Calculated properties

formula, space group, system, functional, remark, result, experimental value
diamond-cubic Ge, Fd-3m, "Zn on Ge's site, at the measured lattice, charge -2", r²SCAN, -, Bader charge of Ge (mean over 4 atoms 2.4 Å from the defect's centre) -0.05 e; Bader charge of Ge (mean over 11 atoms 4.0 Å from the defect's centre) -0.01 e, -
amorphous InGaZnO4 of low density (4.75 g/cm³), -, "H atom (neighbours Ga at 1.82 Å (which has 3 O); nearest O at 2.50 and 2.68 Å; H at 0.884 Å) at an O vacancy holding two H (charge +1; as H2; the missing O was bonded to 2 In, 1 Ga and 1 Zn; nearest metals Zn at 2.2 Å, Ga at 2.3 Å, In at 2.6 Å, In at 2.6 Å and Ga at 3.2 Å)", r²SCAN, a learned potential made the glass; this form is never the stable one in HSE06, net s spin on the atom (in its PAW sphere) 0.016 electrons, -
hexagonal Laves phase Be2Mo, -, -, r²SCAN, -, lattice constant a 4.438 Å; lattice constant c 7.290 Å, "a = 4.439, c = 7.295 Å (hexagonal)"
a-SiO2 slab with 4.1 surface OH per nm², -, "reaction O-H* + Mo(PhEt)2 → O-Mo(PhEt)(PhEt·H)* (Mo(PhEt)2 = bis(ethylbenzene)molybdenum) at a full inhibitor layer of butylphosphonic acid (bound by BuPO3H2 + OH* → PC4H10O3* + H2O; 3.4 per nm²), less one molecule per cell,, 1.45 nm² surface unit cell, gas-phase pressure of 10 Pa", transition-state theory on r2SCAN+rVV10, not checked against measurements; a spectator ligand has slipped on or left its metal; an unconfirmed saddle; one patch of a glass that a learned potential made; the slab has a lower form; with estimated vibrations, "log10 of the net rate per site in s⁻¹, ignoring competing reactions (150 °C) -27.8; log10 of the net rate per site in s⁻¹, ignoring competing reactions (250 °C) -22.8; log10 of the net rate per site in s⁻¹, ignoring competing reactions (350 °C) -19.4", -
initially clean Cu(111) with 4.6 Cl atoms added per nm², -, "recoil ejection of Cl from the surface, Cl recoil perpendicular to and away from the surface, outermost site, 3 Cl–Cu surface bonds, cell area 0.66 nm², 0 K", r2SCAN molecular dynamics, this method missed its lab check on differences between elements' cohesive energies, threshold recoil energy 3.60 eV; ratio of the threshold recoil energy to the frozen-atom removal energy 1.04, -
gaseous Zr(OMe)3, -, name: trimethoxozirconium, ωB97M-V//ωB97X-D3(BJ), not checked against measurements, vertical ionization energy 6.08 eV; adiabatic ionization energy 5.87 eV; vertical electron affinity 0.17 eV; adiabatic electron affinity 0.25 eV; anion vertical detachment energy 0.25 eV, -
gaseous ReCp(CO)2(PMe3), -, -, ωB97M-V//PBE0-D3(BJ), -, ground-state spin multiplicity 1, -
"Al adatom on free-standing 1L 1H-MoSe2 with a V_Mo + 3V_Se defect complex of adjacent sites, cut from the upper face", -, at the saddle point for penetration through the sheet, r2SCAN+rVV10, -, deformation energy of the sheet 1.00 eV, -